Compound  Symmetry  Case  Method  Remark  top zone-centre optical mode [cm-1]
Tl2LiAgThO4  Cm  -  HSE06  without LO-TO splitting  682
Mg3Zn2S5  R-3m  -  MACE-MPA-0 (machine-learned potential)  without LO-TO splitting  381
Pt2CuAl3  P-3m1  -  HSE06  without LO-TO splitting  301
CeSnO4  P4/mmm  biaxially strained by -4.5% in the (001) plane  HSE06  doubtful; without LO-TO splitting  671
K2CdSnBr6  R3  -  r²SCAN  without LO-TO splitting  159
KNaTiF6  P312  biaxially strained by +2% in the (10-10) plane  r²SCAN  without LO-TO splitting  592
Ag2CdSnS3Se  Cm  -  PBEsol  without LO-TO splitting  323
Tl2SCl6  Immm  lattice fixed to that of K2SCl6  PBEsol  without LO-TO splitting  343
ordered LiIn0.5Ga0.5Se0.5Te1.5  P1  at 6 GPa  PBEsol  without LO-TO splitting  385
La2AgIn3  P3m1  at 4.5 GPa  PET-MAD-S 1.6 (machine-learned potential)  without LO-TO splitting  174
Cd2MgZn3Se6  P1  -  r²SCAN  without LO-TO splitting  297
CdI2-type VI2  P-3m1  uniaxial strain ∥ [1-100]: -1.5%  MACE-MPA-0+D3(BJ) (machine-learned potential)  without LO-TO splitting  215